LiMgN (space group F-43m) / DFT (LDA) / Hill-averaged Poisson ratio: 0.178 / polycrystalline longitudinal sound velocity: 9.658 km s⁻¹ / polycrystalline shear wave velocity: 6.043 km s⁻¹ / Debye temperature from elastic constants: 924.1 K